{"compound": "As3 F4 P1 Sr4", "space_group": "Cm", "method": "r2SCAN+D3(BJ)", "electronic density of states near the Fermi level (within about 0.4 eV) [states/eV per atom]": 0.154, "mixing energy relative to SrAsF and SrPF in the Cmcm structure [meV/atom]": 3.959}